DFT results

* Zn2SnS4 (space group I-42m): r²SCAN+rVV10 net moment 0.00 μB per atom
* Lu2YB6 (space group P6/mmm): r2SCAN net moment 0.00 μB per atom